Simulation summary

* trigonal PbBiInSn6Te9 (P3): r²SCAN mass per unit volume 6.64 g/cm³, formation energy with respect to competing phases 26 meV atom⁻¹, crystal binding energy relative to isolated atoms 2.92 eV/atom